RPBE with the computational hydrogen electrode predicts that the Pt overlayer on Rh/Pd(111) (+2% applied strain) has an overpotential for ORR of 0.611 V and a hydrogen evolution overpotential of 0.08 V.
RPBE with the computational hydrogen electrode predicts that Rh on Ru(0001) has an overpotential for ORR of 1.19 V.